DFT results

We ran HSEsol on the (100) surface of Pt3Si (Pnma) (5.5 Å film) and found that its calculated Eg is 0.0 eV. We ran DFT (r2SCAN) on an As-for-Sn substitution (As(Sn)) in SnTe₃ (P4/mmm, #123) (1 in every 8 substituted) and found that its lattice constant a is 4.467 Å, its unit cell dimension c is 6.417 Å, its mean dopant–neighbour distance over the 6 closest atoms is 3.087 Å and its relative variation of the volume per atom is -1.317 %.